Cu3Nb2O8 (P-1) | HSE12s (remark: not the ground state) | mean atomic volume 11.4 Å3/atom